- the reaction Al(CH3)2Cl* + ScI3* → Al(CH3)2ClI* + ScI2* on Al/Sc-terminated Al3Sc(111): harmonic transition-state theory on r2SCAN+rVV10//rev-vdW-DF2 (remark: the same calculation in rev-vdW-DF2 missed its lab check on barriers; only an estimate, as no saddle converged) log10(kf/s⁻¹) at 200 °C, per site at unit coverages -2.5, log10(kf/s⁻¹) at 300 °C, per site at unit coverages 0.1, log10(kf/s⁻¹) at 400 °C, per site at unit coverages 1.8, log10 of the reverse rate constant in s⁻¹ at 300 °C, per site at unit coverages 9.1
- hcp Ru(0001) – CsCl-type RhAl(110) heterointerface, ordered bottom → top, 15:8 lateral supercell, strained ≤1.9%, close-packed directions in parallel: r2SCAN + Landauer transport (remark: this method missed its lab check on sharp joins of pure metals; an idealized interface) specific resistance 3.04 fΩ m², mean electron reflectivity seen from the lower Ru 86.6 %, mean R for electrons entering the interface from the upper RhAl 48.4 %, ballistic Landauer conductance per unit area 0.2223 ×10¹⁵ S/m²
- alpha-quartz silicon dioxide, (F_O + C_Si) complex, charge +1, C1 symmetry, local vibrational mode: the 4th highest of 4, mainly a stretch of Si-F, in a phonon gap: r²SCAN (remark: its lab check passed, but had no case like this; may lie within the host's longitudinal optical band) ²⁸Si→³⁰Si isotope shift of the harmonic frequency for one Si atom 1.59 Å from the defect's F -13.2 1/cm
- pristine (010) facet of Pnma NiSi (smallest lattice constant b), surface Si atom (bonded to 4 Ni and Si, and to F of the adsorbate; 0.1 Å above the adsorbate-free surface's top heavy atom; one of 2 alike) beside reacted octafluorocyclobutane (split into C4F6 (with no bond to the surface) and 2 × F (on Si)), coverage 0.89 × 10¹⁴ cm⁻²: RPBE ΔSCF on r2SCAN+rVV10 geometries (remark: its lab check passed, but had no case like this; the thin slab distorts; the surface is metastable, as it has a lower form; other products may be lower) EB(Si 2p3/2) (EF = 0, calibrated to one experimental line) 100.08 eV, ΔEB(Si 2p3/2) relative to the substrate line 0.41 eV
- pristine Cu(111), tricarbonyl(trimethylenemethane)ruthenium adsorbed on a full inhibitor layer of trichloro(propyl)silane (bound by Si(nPr)Cl3 → SiC3H7Cl2* + Cl*; 2.0 per nm²), less one molecule per cell,, 1.48 nm² surface unit cell: transition-state theory on optB88-vdW//r2SCAN+rVV10 (remark: not checked against measurements; with estimated vibrations) activation energy of non-dissociative desorption at 250 °C (Arrhenius) 0.68 eV, log10 of the molecular desorption rate constant in s⁻¹ at 150 °C 9.5, log10 of the molecular desorption rate constant in s⁻¹ at 250 °C 11.1, log10 of the molecular desorption rate constant in s⁻¹ at 350 °C 12.1
- CoAl (cobalt aluminide) [Pm-3m], S_i, H2S and H2 partial pressures of 1 bar each, compound formation neglected: RPBE on rescaled r2SCAN geometries (remark: not checked against measurements; run without spin, though r2SCAN would give the crystal moments; the small cell strains the interstitial, raising its energy) log10 of the sulfur solubility (atoms per host atom) at 100 °C -75.5, log10 of the sulfur solubility (atoms per host atom) at 400 °C -42.8, log10 of the sulfur solubility (atoms per host atom) at 800 °C -27.6
- the reaction Ti(N(CH3)2)Cl2* → Ti(N(CH3)2)Cl* + Cl* on N/Ti-terminated TiN(100): rev-vdW-DF2 (remark: this method puts whole depositions too far uphill) reaction energy relative to isolated adsorbed species, without coadsorbate interactions 0.75 eV
- LaAg2Si2 [I4/mmm], r2SCAN structure: PBEsol + Boltzmann transport with a constant mean free path (remark: the same calculation in r2SCAN missed its lab check) apparent carrier conc. n_Hall at 295 K (from magnitude of avg. RH) 1.39 ×10²² cm⁻³, μH/λ at 295 K (mean free path λ in nm) 2.30 cm2/V·s
- AlAs (aluminum arsenide), As_Al, global-minimum configuration found for each charge state: HSE06 (remark: not checked against measurements) (+1/+2) charge transition level above the VBM 0.68 eV, pressure coefficient of the (+2/+1) transition level relative to the valence band maximum 18 meV/GPa, pressure coefficient of the energy separation from the (+2/+1) level up to the CBM -40 meV/GPa
- gas-phase ion-pair formation e⁻ + Ir(C5Me5)(cod) → Ir(cod)⁺ + C5Me5⁻ + e⁻, cod: 1,5-cyclooctadiene: r2SCAN-D4//ωB97X-D3(BJ) (remark: not checked against measurements) 0 K thermochemical limit for the reaction 9.44 eV
- an O vacancy near the interface of SiO2 on Si0.5Ge0.5(001) strained to Si, 0.9 Å into the Si0.5Ge0.5 from interface 1, total charge +1, reaction: Si-H-Si → Si-Si + H on a nearby anion: r²SCAN (remark: one path at one site in one model; not checked against measurements) ETS − EIS 1.83 eV, reverse barrier 0.92 eV, ΔE_rxn 0.92 eV
- electron-impact ion-pair formation from gas-phase TeCl(NCO) giving Te(NCO)⁺ and Cl⁻: PBE0-D3(BJ)//ωB97X-D3(BJ) (remark: not checked against measurements) 0 K thermochemical limit for the reaction 7.72 eV